Compound & Symmetry & Case & Functional & Remark & Local spin population from Voronoi analysis [electrons] \\
\hline
diamond cubic Si & Fd-3m & interstitial Re, charge 0, spin 1/2, about D2 symmetry, nucleus: Si with 4 Si at 2.32 to 2.39 Å and 1 Re at 2.45 Å, 2.45 Å from the atom with the most spin, mean of 4 alike & DD-PBE0 on HSE06 geometries & sensitive to the k-mesh & 0.076 \\